Simulation summary

Formula & Space group & System & experiment & Method & Result \\
\hline
Ti2Au2C & P-3m1 & - & - & DFT (r2SCAN) & density ρ 11.32 g/cm³; formation energy ΔE$_{cp}$ relative to the most competing phases 39 meV atom⁻¹; cohesive energy E$_c$ 5.41 eV atom⁻¹; N(E$_F$) 0.43 per eV per atom \\
TlAlF$_6$ & R-3 & - & - & r2SCAN+rVV10 & density ρ 5.85 g/cm³; formation energy ΔE$_{cp}$ relative to the most competing phases 36 meV atom⁻¹; cohesive energy E$_c$ 4.38 eV atom⁻¹ \\
ThPt$_2$B$_2$C & I4/mmm & - & - & DFT (r2SCAN) & density ρ 13.63 g/cm³; formation energy ΔE$_{cp}$ relative to the most competing phases 33 meV atom⁻¹; cohesive energy E$_c$ 6.93 eV atom⁻¹; N(E$_F$) 0.42 per eV per atom \\
NbPt & Cmcm & - & - & DFT (PBE) & density ρ 14.16 g/cm³; formation energy ΔE$_{cp}$ relative to the most competing phases 95 meV atom⁻¹; cohesive energy E$_c$ 6.82 eV atom⁻¹; N(E$_F$) 1.08 per eV per atom \\
ScMo$_6$S$_8$ & R-3 & - & - & DFT (r2SCAN) & density ρ 5.47 g/cm³; formation energy ΔE$_{cp}$ relative to the most competing phases 29 meV atom⁻¹; cohesive energy E$_c$ 5.08 eV atom⁻¹; N(E$_F$) 0.32 per eV per atom \\
LiCu$_2$I$_3$ & P3m1 & - & - & r2SCAN+rVV10 & density ρ 5.07 g/cm³; formation energy ΔE$_{cp}$ relative to the most competing phases 32 meV atom⁻¹; cohesive energy E$_c$ 2.93 eV atom⁻¹ \\
Y$_2$Mg$_2$Nb$_3$B$_{12}$ & R3m & - & - & DFT (r2SCAN) & density ρ 5.17 g/cm³; formation energy ΔE$_{cp}$ relative to the most competing phases 79 meV atom⁻¹; cohesive energy E$_c$ 6.14 eV atom⁻¹; N(E$_F$) 0.19 per eV per atom \\
BaPt & Pm-3m & - & - & r2SCAN+rVV10 & density ρ 10.09 g/cm³; formation energy ΔE$_{cp}$ relative to the most competing phases 94 meV atom⁻¹; cohesive energy E$_c$ 4.93 eV atom⁻¹; N(E$_F$) 0.01 per eV per atom \\
RuVN & P3m1 & - & - & r2SCAN+rVV10 & density ρ 8.74 g/cm³; cohesive energy E$_c$ 6.19 eV atom⁻¹; N(E$_F$) 0.552 per eV per atom \\
LiRe2Al3 & P4/mmm & - & - & r2SCAN+rVV10 & density ρ 8.92 g/cm³; cohesive energy E$_c$ 4.88 eV atom⁻¹; N(E$_F$) 0.652 per eV per atom \\
RbAsO$_3$ & R-3 & - & - & r2SCAN+rVV10 & density ρ 4.86 g/cm³; formation energy ΔE$_{cp}$ relative to the most competing phases 115 meV atom⁻¹; cohesive energy E$_c$ 4.07 eV atom⁻¹ \\
Sr2AuO2I & R-3m & - & - & DFT (r2SCAN) & density ρ 5.91 g/cm³; formation energy ΔE$_{cp}$ relative to the most competing phases 7 meV atom⁻¹; cohesive energy E$_c$ 4.41 eV atom⁻¹ \\
LaCo$_2$B$_2$C & I4/mmm & spin-unpolarized & - & DFT (r2SCAN) & density ρ 7.01 g/cm³; cohesive energy E$_c$ 5.84 eV atom⁻¹; N(E$_F$) 0.71 per eV per atom \\
NdPt$_2$H$_2$ & P6/mmm & - & - & DFT (r2SCAN) & density ρ 12.95 g/cm³; formation energy ΔE$_{cp}$ relative to the most competing phases 53 meV atom⁻¹; N(E$_F$) 0.48 per eV per atom \\
Ru$_2$B$_3$ & P6$_3$/mmc & - & density = 8.32 g/cm³ (hexagonal, theoretical density from lattice) & DFT (r2SCAN) & density ρ 8.33 g/cm³; formation energy ΔE$_{cp}$ relative to the most competing phases -27 meV atom⁻¹; cohesive energy E$_c$ 6.59 eV atom⁻¹; N(E$_F$) 0.19 per eV per atom \\
BaIr2Ge2 & P21/c & - & - & r2SCAN+rVV10 & density ρ 10.22 g/cm³; formation energy ΔE$_{cp}$ relative to the most competing phases 7 meV atom⁻¹; cohesive energy E$_c$ 5.79 eV atom⁻¹; N(E$_F$) 0.33 per eV per atom \\
Ca$_3$CoScO$_6$ & R-3c & - & - & r2SCAN+U & density ρ 4.19 g/cm³; formation energy ΔE$_{cp}$ relative to the most competing phases -19 meV atom⁻¹ \\
RbYSe$_2$ & R-3m & - & - & r2SCAN+rVV10 & density ρ 4.56 g/cm³; formation energy ΔE$_{cp}$ relative to the most competing phases -172 meV atom⁻¹; cohesive energy E$_c$ 4.68 eV atom⁻¹ \\
brownmillerite-type Sr$_2$In$_2$O$_5$ & - & - & - & DFT (r2SCAN) & density ρ 5.73 g/cm³; cohesive energy E$_c$ 4.87 eV atom⁻¹ \\
KAlPH & P3m1 & - & - & DFT (r2SCAN) & density ρ 2.02 g/cm³; formation energy ΔE$_{cp}$ relative to the most competing phases 8 meV atom⁻¹; cohesive energy E$_c$ 3.16 eV atom⁻¹ \\
CaP$_2$O$_4$F$_4$ & C2/c & - & - & DFT (r2SCAN) & density ρ 2.55 g/cm³; formation energy ΔE$_{cp}$ relative to the most competing phases -36 meV atom⁻¹; cohesive energy E$_c$ 5.09 eV atom⁻¹ \\
NiAs-type iron monoantimonide & - & - & density = 8.05 g/cm³ (hexagonal, X-ray diffraction) & DFT (r2SCAN) & density ρ 7.99 g/cm³; formation energy ΔE$_{cp}$ relative to the most competing phases 90 meV atom⁻¹; cohesive energy E$_c$ 3.52 eV atom⁻¹; N(E$_F$) 0.51 per eV per atom \\
Th2Ni & I4/mcm & - & - & DFT (PBE) & density ρ 11.70 g/cm³; formation energy ΔE$_{cp}$ relative to the most competing phases 45 meV atom⁻¹; cohesive energy E$_c$ 6.04 eV atom⁻¹; N(E$_F$) 1.07 per eV per atom \\
cesium magnesium trichloride & P6$_3$/mmc & - & density = 3.09 g/cm³ (hexagonal, CsNiCl3 type, single crystal, X-ray density) & r2SCAN+rVV10 & density ρ 3.19 g/cm³; formation energy ΔE$_{cp}$ relative to the most competing phases -26 meV atom⁻¹; cohesive energy E$_c$ 3.66 eV atom⁻¹ \\